First-principles data

At the r²SCAN+rVV10 level, BaCaMnS3 (Cmcm, orthorhombic) (remark: has imaginary modes; without LO-TO splitting) shows a maximum zone-center phonon frequency (no LO-TO splitting) of 330 cm⁻¹.

According to r2SCAN, CaF6SrZn (P-31c, trigonal) (remark: without LO-TO splitting) has a maximum zone-center phonon frequency (no LO-TO splitting) of 453 cm⁻¹.

According to r2SCAN, monoclinic ErHO2 (remark: without LO-TO splitting) has a maximum zone-center phonon frequency (no LO-TO splitting) of 3810 cm⁻¹.

At the r²SCAN+U level, BaBrMnO2 (Cmcm, orthorhombic) (remark: without LO-TO splitting) shows a maximum zone-center phonon frequency (no LO-TO splitting) of 637 cm⁻¹.

According to r²SCAN+rVV10, InS3Y (P21/m, monoclinic) (remark: without LO-TO splitting) has a maximum zone-center phonon frequency (no LO-TO splitting) of 379 cm⁻¹.

At the r2SCAN level, F4Zr (P42/m, tetragonal) (remark: without LO-TO splitting) shows a maximum zone-center phonon frequency (no LO-TO splitting) of 631 cm⁻¹.

According to r²SCAN+rVV10, yellow-phase RbSnI3 (Pnma) (remark: without LO-TO splitting) has a maximum zone-center phonon frequency (no LO-TO splitting) of 144 cm⁻¹.

According to r²SCAN+rVV10, BrClPb (Pnma, orthorhombic) (remark: without LO-TO splitting) has a maximum zone-center phonon frequency (no LO-TO splitting) of 199 cm⁻¹.

At the r²SCAN+U level, NiO6Sr4 (R-3c, rhombohedral) (remark: without LO-TO splitting) shows a maximum zone-center phonon frequency (no LO-TO splitting) of 520 cm⁻¹.

According to r2SCAN, Bi2O6Te (P21/c, monoclinic) (remark: without LO-TO splitting) has a maximum zone-center phonon frequency (no LO-TO splitting) of 691 cm⁻¹.

According to r2SCAN, Na4Ga3Ge3O12Cl (P-43n) (remark: without LO-TO splitting) has a maximum zone-center phonon frequency (no LO-TO splitting) of 876 cm⁻¹.

At the r²SCAN+U level, F5LaMn (C2/c, monoclinic) (remark: without LO-TO splitting) shows a maximum zone-center phonon frequency (no LO-TO splitting) of 492 cm⁻¹.

At the r2SCAN level, O10Sn3Sr4 (I4/mmm, tetragonal) (remark: without LO-TO splitting) shows a maximum zone-center phonon frequency (no LO-TO splitting) of 762 cm⁻¹.

According to r2SCAN, Dy3NS3 (Pnma, orthorhombic) (remark: without LO-TO splitting) has a maximum zone-center phonon frequency (no LO-TO splitting) of 622 cm⁻¹.

At the r²SCAN+U level, CaO6Si2V (C2/c, monoclinic) (remark: without LO-TO splitting) shows a maximum zone-center phonon frequency (no LO-TO splitting) of 1053 cm⁻¹.

At the r²SCAN+U+rVV10 level, MnSb2F12 (P-1) (remark: without LO-TO splitting) shows a maximum zone-center phonon frequency (no LO-TO splitting) of 703 cm⁻¹.